Q: What does r2SCAN+rVV10 give for a (10-10) slab of hexagonal MgPo (#186)?
A: The ionization energy is 5.71 eV.

Q: What does DFT (r2SCAN) give for tetragonal TiOF (#123)?
A: The bulk modulus is 202 GPa.

Q: What does DFT (r2SCAN) give for tetragonal Ti6Fe6H (#123)?
A: The volume is 12.7 Å³/atom.

Q: What does r2SCAN+rVV10 give for orthorhombic CsInBr4 (#62)?
A: The volume is 39.4 Å³/atom.

Task: estimate the r2SCAN+U result for hexagonal PbCoGeO4 (#173).
Answer: energy of formation -1.58 eV/atom

Q: What does DFT (r2SCAN) give for rhombohedral LiGaAl2SnAs4 (#160)?
A: The net moment is 0.00 μB/atom.

Task: estimate the Boltzmann equation in r2SCAN+U result for monoclinic Na2Ni5CoO12 (#10) (temperature: 300) (remark: without scattering by spins).
Answer: mean lattice thermal conductivity at 300 K by the Boltzmann equation in r2SCAN+U 15.02 W/(m K), lattice thermal conductivity in r2SCAN+U at 300 K in the worst direction 1.58 W/(m K) and ratio of the lattice thermal conductivity in r2SCAN+U at 300 K in the best direction to that in the worst 15.4

Task: estimate the DFT (r2SCAN) result for a (021) slab of orthorhombic Be6B2S (#71).
Answer: surface energy 1.16 J/m2

Q: What does AMSET without the carriers' screening of phonons (r2SCAN's bands fitted to HSE06's, with spin-orbit coupling) give for orthorhombic ordered Mg0.25Cd0.75Sb2 (#21) (temperature: 300, bands: hse06, carriers: holes, doping: 19)?
A: The mobility of holes at 300 K by AMSET is 156 cm²/(V s), the mobility of holes at 300 K by AMSET along the second-best axis is 132 cm²/(V s), the share of polar phonons in the pure crystal's scattering of holes at 300 K is 97 %, the rate at which polar phonons scatter holes in the pure crystal at 300 K is 30.4 per ps, the mobility with 10¹⁹ holes per cm³ at 300 K by AMSET is 104 cm²/(V s) and the conductivity with 10¹⁹ holes per cm³ at 300 K by AMSET is 167 S/cm.

Q: What does DFT (r2SCAN) give for a (02-21) slab of trigonal Pt2ZnGa2 (#164)?
A: The surface energy is 1.18 J/m2.

Task: estimate the hybrid DFT (HSE06) result for trigonal Al8C5S2 (#164).
Answer: calculated least direct gap 2.85 eV, density 2.66 g/cm³ and energy above competing phases 16 meV/atom

Q: What does r2SCAN+rVV10 give for a (101) slab of orthorhombic NaGaBiSb3 (#62)?
A: The surface energy is 0.54 J/m2.